First-principles data

Mg3HgZn3O7 (space group #160) / SevenNet-0 (machine-learned potential) / lowest zone-centre optic mode frequency (negative when imaginary) 20.71 cm⁻¹
KZnBi (space group P4/nmm) / optB88-vdW / bulk modulus B 22 GPa
Na2TlAsO4 (space group I-42m) / BLYP / theoretical minimum direct band gap 3.322 eV
VMoP2 (space group #164) / r2SCAN / mean atomic volume 13.9 Å³/atom
Ru2Mn (space group #164), at the lattice parameters of Fe2Mn / r2SCAN / net magnetic moment μ 0.98 Bohr magnetons per atom
Ga6AlAs6Sb (space group #160) / PET-OMat-S+D3(BJ) (machine-learned potential) / elastic stiffness constant C44 33.20 GPa / Poisson's ratio (Voigt–Reuss–Hill average) 0.252 / theoretical Vickers hardness (H_v, empirical model) 5.662 GPa / longitudinal wave speed c_L in a polycrystal 4.715 km/s / aggregate shear-wave velocity V_S 2.716 km/s / elastic Debye temperature θ_D 312.5 K
PtPd2Al (space group #123), at the lattice parameters of PtPd2In / PBEsol / electronic density of states near the Fermi level (within about 0.2 eV) 0.847 states/eV per atom / Fermi velocity averaged over the Fermi surface 3.408 10⁵ m/s / G_Hill 50.35 GPa / VRH-averaged elastic modulus E 133.4 GPa / elastic stiffness constant C11 170.9 GPa / elastic stiffness constant C12 93.87 GPa
TiWMoCo (space group #44), -0.5% axial strain in the [010] direction / EAM (force field) / energy difference ΔE with respect to the unstrained lattice 0.289 meV atom⁻¹ / uniaxial tensile stress (negative in compression) -1.187 GPa
SrBi2S4 (space group #166) / HSE06+D3(BJ) / theoretical minimum direct band gap 1.662 eV
NiPd3 (space group Cmmm) / r2SCAN (remark: without LO-TO splitting) / highest Γ-point phonon frequency 253 cm⁻¹
InGaMgO4 (space group #160), biaxially strained by +1.6% in the (0001) plane, cell otherwise fixed / r2SCAN / electron effective mass 0.26 mₑ
YFe2Ge2 (space group I4/mmm), +1.5% biaxial strain in the (001) plane / PBEsol (remark: doubtful) / net magnetic moment μ 0.07 Bohr magnetons per atom